{"compound": "Sc3Au4Zn2", "space_group": "Amm2", "system": "(100) surface", "method": "DFT-r2SCAN", "surface energy σ [J/m^2]": 1.28}